First-principles data

At the PET-OMAD-S (machine-learned potential) level, rhombohedral In3B5P6As2 (space group R3m) (remark: without LO-TO splitting) shows an ω_max(Γ) of 775 cm-1.
According to PET-MAD-S 1.6 (machine-learned potential), GaBSi4Sb2 (space group I-4) has a stiffness matrix element C44 of 65.27 GPa, a Poisson's ratio (Voigt–Reuss–Hill average) of 0.240, a Vickers hardness predicted by an empirical model of 7.628 GPa, a speed of sound (longitudinal, polycrystalline) of 5.880 km s⁻¹, a speed of sound (shear waves, polycrystal) of 3.439 km s⁻¹ and a Θ_D (elastic) of 410.2 K.